The Ge_{Al}–Hf_{Al} pair in w-AlN (charge +1, spin 1/2, about C1 symmetry, nucleus: N with 3 Al at 1.89 to 1.92 Å and 1 Ge at 1.91 Å, 1.91 Å from the atom with the most spin) was studied in DD-PBE0 on HSE06 geometries (remark: this charge is never the stable one), where its isotropic ¹⁴N hyperfine coupling a equals 45.8 MHz, its axial ¹⁴N hyperfine coupling b (A∥ = a + 2b) equals 4.61 MHz, its quadrupole coupling eQVzz/h of ¹⁴N equals 1.78 MHz and its net spin on the atom (in its Voronoi cell) equals 0.102 electrons.
Within DD-PBE0 on HSE06 geometries, the Be_{Ga}–F_{i} pair in α-GaN (charge -1, spin 1/2, about Cs symmetry, nucleus: N with 4 Ga at 1.92 to 1.97 Å, 2.75 Å from the atom with the most spin, mean of 2 alike) is found to have an isotropic ¹⁴N hyperfine coupling a of 2.75 MHz, an axial ¹⁴N hyperfine coupling b (A∥ = a + 2b) of 1.21 MHz, a quadrupole coupling eQVzz/h of ¹⁴N of -0.67 MHz and a net spin on the atom (in its Voronoi cell) of 0.017 electrons.
Within r²SCAN on HSE06 geometries, the C_{B}–V_{N} pair in BN (space group F-43m, no. 216) (charge +1, spin 1/2, about C3v symmetry, nucleus: N with 1 C at 1.47 Å and 3 B at 1.58 to 1.59 Å, 1.47 Å from the atom with the most spin, mean of 3 alike) (remark: in a test radical the isotropic part was over 25% off the all-electron value) is found to have an isotropic ¹⁴N hyperfine coupling a of 2.74 MHz and an axial ¹⁴N hyperfine coupling b (A∥ = a + 2b) of 1.99 MHz.
The Ag_{Si} defect in beta-Si3N4 (charge +1, spin 2, about Cs symmetry, nucleus: N with 2 Si at 1.71 Å and 1 Ag at 2.05 Å, 3.08 Å from the atom with the most spin) was studied in DD-PBE0 on HSE06 geometries (remark: the ground state is unsure), where its isotropic ¹⁴N hyperfine coupling a equals 6.65 MHz, its axial ¹⁴N hyperfine coupling b (A∥ = a + 2b) equals 6.15 MHz, its quadrupole coupling eQVzz/h of ¹⁴N equals 3.44 MHz and its net spin on the atom (in its Voronoi cell) equals 0.547 electrons.